First-principles data

| formula | system | functional | remark | result |
|---|---|---|---|---|
| hydroxylated monoclinic HfO2(-111) surface (2.3 terminal OH/nm², 2.3 bridging OH/nm²) | surface Hf atom (bonded to 7 O; 1.5 Å below the adsorbate-free surface's top heavy atom) beside the adsorbed product of the step O-H* + SiMe3(NMe2) → O-SiMe3* + HNMe2, areal coverage of 0.76 per square nanometer | HSE06 ΔSCF on r2SCAN+rVV10 geometries | its lab check passed, but had no case like this; its calibration, in a metal, may not carry over; the product may have lower forms; less sure for a transition metal in a compound | BE(Hf 4f7/2) relative to E_vac of the surface prior to adsorption (single-line experimental calibration) 21.65 eV |
| bare a-InGaZnO4 surface | Hf atom (bonded to 4 Cl, and to 2 O of the surface) of intact adsorbed HfCl4, areal coverage of 0.86 per square nanometer | r2SCAN ΔSCF on r2SCAN+rVV10 geometries | its lab check passed, but had no case like this; one small patch, and a learned potential made the glass; its calibration, in a metal, may not carry over; less sure for a transition metal in a compound | BE(Hf 4f7/2) relative to E_vac of the surface prior to adsorption (single-line experimental calibration) 23.15 eV |
| bare hexagonal La2O3(0001) | Hf atom (in C6H18HfN3; bonded to 3 N, and to 2 O of the surface) of the adsorbed product of the step Hf(NMe2)4 → Hf(NMe2)3* + NMe2*, coverage 0.83 per nm² | HSE06 ΔSCF on r2SCAN+rVV10 geometries | its lab check passed, but had no case like this; its calibration, in a metal, may not carry over; the product may have lower forms; a little less sure, as it converged slowly; less sure for a transition metal in a compound | BE(Hf 4f7/2) relative to E_vac of the surface prior to adsorption (single-line experimental calibration) 19.18 eV |
| low-cristobalite SiO2 (101) facet terminated by single silanols at 4.9/nm² | Hf atom (in C6H20Hf2N3O3; bonded to 3 O, and to 2 O of the surface) of the adsorbed product of the step Hf-O-H* + Hf(NMe2)4 → Hf-O-Hf(NMe2)3* + HNMe2 (earlier: HfCl4 binds at O-H and loses Cl as HCl, then H2O replaces the grafted group's Cl with OH, releasing HCl (three times)), areal coverage of 0.61 per square nanometer | PBEsol ΔSCF on r2SCAN+rVV10 geometries | its lab check passed, but had no case like this; its calibration, in a metal, may not carry over; the product may have lower forms; less sure, as electrons probably drifted into a level that the hole pulls down; less sure for a transition metal in a compound | BE(Hf 4f7/2) relative to E_vac of the surface prior to adsorption (single-line experimental calibration) 22.06 eV |
| bare Ir(111) | Hf atom (bonded to 4 N, and to 2 Ir of the surface) of intact adsorbed Hf(NMe2)4, coverage 0.98 per nm² | RPBE ΔSCF on r2SCAN+rVV10 geometries | its lab check passed, but had no case like this; its calibration, in a metal, may not carry over; less sure for a transition metal in a compound | binding energy of the Hf 4f7/2 photoemission line (zero at the Fermi level, calibrated using one measured line) 15.01 eV |
| (0001) surface of β-Si3N4 with NH2 and NH coverages of 6.0 and 6.0 nm⁻² | Hf atom (in C6H19HfN4; bonded to 3 N, and to 2 N of the surface) of the adsorbed product of the step N-Hf(NEtMe)3* + N2H4 → N-Hf(NEtMe)2(NHNH2)* + HNEtMe (earlier: Hf(NEtMe)4 binds at N-H and loses NEtMe as HNEtMe), areal coverage of 0.67 per square nanometer | PBEsol ΔSCF on r2SCAN+rVV10 geometries | its lab check passed, but had no case like this; its calibration, in a metal, may not carry over; the product may have lower forms; less sure for a transition metal in a compound | BE(Hf 4f7/2) relative to E_vac of the surface prior to adsorption (single-line experimental calibration) 18.85 eV |
| O-covered Mo(110) (0.50 ML, threefold sites, 2×1) | Hf atom (in Cl3Hf; bonded to 3 Cl, and to 2 O of the surface) of reacted HfCl4 (split into Cl3Hf (on Mo and O) and Cl (on Mo)), areal coverage of 0.89 per square nanometer | RPBE ΔSCF on r2SCAN+rVV10 geometries | its lab check passed, but had no case like this; its calibration, in a metal, may not carry over; other products may be lower; less sure for a transition metal in a compound | binding energy of the Hf 4f7/2 photoemission line (zero at the Fermi level, calibrated using one measured line) 16.28 eV |
| clean InP(110) | Hf atom (in C6H18HfN3; bonded to 3 N, and to P of the surface) of the adsorbed product of the step Hf(NMe2)4 → Hf(NMe2)3* + NMe2*, areal coverage of 0.68 per square nanometer | HSE06 ΔSCF on r2SCAN+rVV10 geometries | its lab check passed, but had no case like this; its calibration, in a metal, may not carry over; the product may have lower forms; less sure for a transition metal in a compound | BE(Hf 4f7/2) relative to E_vac of the surface prior to adsorption (single-line experimental calibration) 20.85 eV |
| bare β-Ga2O3 (010) surface | Hf atom (in Cl3Hf; bonded to 3 Cl, and to 2 O of the surface) of the adsorbed product of the step HfCl4 → HfCl3* + Cl*, areal coverage of 0.73 per square nanometer | r2SCAN ΔSCF on r2SCAN+rVV10 geometries | its lab check passed, but had no case like this; the surface is metastable, as it has a lower form; its calibration, in a metal, may not carry over; the product may have lower forms; less sure for a transition metal in a compound | BE(Hf 4f7/2) relative to E_vac of the surface prior to adsorption (single-line experimental calibration) 22.99 eV |
| amorphous Al2O3 with 7.2 OH per nm² | Hf atom (bonded to 4 Br, and to 3 O of the surface) of intact adsorbed HfBr4, coverage 0.90 per nm² | r2SCAN ΔSCF on r2SCAN+rVV10 geometries | its lab check passed, but had no case like this; one small patch, and a learned potential made the glass; the surface is metastable, as it has a lower form; its calibration, in a metal, may not carry over; a bond of the surface opens; less sure for a transition metal in a compound | BE(Hf 4f7/2) relative to E_vac of the surface prior to adsorption (single-line experimental calibration) 22.11 eV |
| W(110) (clean surface) | Hf atom (bonded to 4 F, and to W of the surface) of intact adsorbed HfF4, areal coverage of 0.88 per square nanometer | PBEsol ΔSCF on r2SCAN+rVV10 geometries | its lab check passed, but had no case like this; its calibration, in a metal, may not carry over; less sure for a transition metal in a compound | binding energy of the Hf 4f7/2 photoemission line (zero at the Fermi level, calibrated using one measured line) 15.52 eV |
| (OH + H)/Si(100)-(2×1) (one pair per dimer, all OH on one side of the row) | Hf atom (in Cl3Hf; bonded to 3 Cl, and to 2 O of the surface) of the adsorbed product of the step O-H* + HfCl4 → O-HfCl3* + HCl, areal coverage of 0.85 per square nanometer | HSE06 ΔSCF on r2SCAN+rVV10 geometries | its lab check passed, but had no case like this; its calibration, in a metal, may not carry over; the product may have lower forms; less sure, as electrons probably drifted into a level that the hole pulls down; less sure for a transition metal in a compound | BE(Hf 4f7/2) relative to E_vac of the surface prior to adsorption (single-line experimental calibration) 21.62 eV |
| bare C54-TiSi2(001) | Hf atom (bonded to 4 Cl, and to 2 Si and 2 Ti of the surface) of intact adsorbed HfCl4, coverage 0.64 per nm² | RPBE ΔSCF on r2SCAN+rVV10 geometries | its lab check passed, but had no case like this; the thin slab distorts; the surface is metastable, as it has a lower form; partly dissociated, with a bond stretched by over 18%; its calibration, in a metal, may not carry over; less sure for a transition metal in a compound | binding energy of the Hf 4f7/2 photoemission line (zero at the Fermi level, calibrated using one measured line) 15.17 eV |
| AlN(10-10), with one F on each top Al and one H on each top N | Hf atom (bonded to 4 Cl, and to 2 F of the surface) of intact adsorbed HfCl4, areal coverage of 1.08 per square nanometer | HSE06 ΔSCF on r2SCAN+rVV10 geometries | its lab check passed, but had no case like this; its calibration, in a metal, may not carry over; less sure for a transition metal in a compound | BE(Hf 4f7/2) relative to E_vac of the surface prior to adsorption (single-line experimental calibration) 23.11 eV |
| bare (100)-oriented germanium surface with asymmetric dimers in a primitive (2×2) pattern | Hf atom (in C9H24HfN3; bonded to 3 N, and to 2 Ge of the surface) of the adsorbed product of the step Hf(NEtMe)4 → Hf(NEtMe)3* + NEtMe*, areal coverage of 0.78 per square nanometer | HSE06 ΔSCF on r2SCAN+rVV10 geometries | its lab check passed, but had no case like this; its calibration, in a metal, may not carry over; the product may have lower forms; less sure, as electrons probably drifted into a level that the hole pulls down; less sure for a transition metal in a compound | BE(Hf 4f7/2) relative to E_vac of the surface prior to adsorption (single-line experimental calibration) 20.70 eV |